Calculations on the reaction Si-H* + SiHCl3 → Si-SiCl3* + H2 on Si(110) at 1 ML H coverage (one H on every top-layer Si) (1.25 nm² supercell) with ωB97M-V//r²SCAN+rVV10 (remark: r2SCAN+rVV10 missed its lab check on barriers) yield an activation barrier (from the adsorbed state) of 2.88 eV and a transition-state energy (relative to the separated reactants) of 2.53 eV.
Calculations on the reaction O-H* + Si(nBu)(OH)3 → O-Si(nBu)(OH)2* + H2O (Si(nBu)(OH)3 = butyltrihydroxysilane) on methylated amorphous SiO2 (a model of SiOCH), with 2.8 Si-CH3 and 1.4 OH per nm² (1.45 nm² cell) with r²SCAN+rVV10 (remark: this method missed its lab check on barriers; one patch of a glass that a learned potential made; the slab may have a lower form) yield an activation barrier (from the adsorbed state) of 1.35 eV and a transition-state energy (relative to the separated reactants) of 0.23 eV.